Si5C3 in R3m (+2% [0001] uniaxial strain) was studied in Tersoff (force field), where its lowest ω_opt(Γ) (< 0 if imaginary) equals 128.4 cm^-1.
AlTaZrC in P6_3mc was studied in PET-OMat-S (machine-learned potential) (remark: without LO-TO splitting), where its highest Γ-point phonon frequency equals 631 cm^-1.
Within hybrid DFT (HSE06), WScMg2S3O3 in P1 is found to have a cell volume per atom of 15.7 A^3/atom.
Within HISS, Mo2Zr2C3 in R-3m is found to have a calculated E_gap of 0.00 eV.
Within PET-OMAD-S (machine-learned potential), ordered Hf0.25Zr0.75C in Cm (lattice fixed to that of HfZr3B4) is found to have a lowest ω_opt(Γ) (< 0 if imaginary) of 44.42 cm^-1.
Within mBEEF, SnInSb in P6_3mc (+1.2% [0001] uniaxial strain) is found to have a cell volume per atom of 29.4 A^3/atom.
In2SrP2 in P6_3/mmc was studied in hybrid DFT (HSE06), where its calculated E_gap equals 0.97 eV.
Within DFT (PBEsol), SnAuBa in P-6m2 (remark: doubtful: it relaxed to a cell whose proportions differ from the given one's by over 8%) is found to have a ΔH_f of -0.71 eV per atom.
Within sX-LDA, In4Ga3AlP8 in P-4m2 is found to have a calculated E_gap of 1.45 eV.
Within PET-MAD-S 1.6 (machine-learned potential), Ga3Mg5Sr2 in Amm2 (remark: doubtful: the cell and its end members may not have kept one structure) is found to have an alloy formation enthalpy from the I4/mmm parent compounds SrGa4 and SrMg4 of -115.1 meV per atom.
SnInCu in Ima2 was studied in hybrid DFT (HSE06), where its calculated E_gap equals 0.00 eV.
ordered In0.6Ga0.4As0.8Sb0.2 in R3m was studied in PET-OMAD-S (machine-learned potential), where its K_0 equals 52 GPa.
Within DFT (r2SCAN), Co2HfSi2 in I4/mmm (-3% biaxial strain in the (100) plane) is found to have an electron-phonon coupling parameter of 0.221 and a mean free path l_e of conduction electrons at 300 K of 11.50 nm.
Within GW (G0W0 from r²SCAN), Mg2BaSeS2 in Immm is found to have a calculated E_gap of 3.28 eV.
RhGeO4 in Cmmm (uniaxial [010] strain of +2%, laterally clamped) was studied in DFT (LDA), where its lowest ω_opt(Γ) (< 0 if imaginary) equals 109.9 cm^-1.
Within vdW-DF3-opt2, HgBe4Se4Te in Imm2 is found to have a cell volume per atom of 20.4 A^3/atom.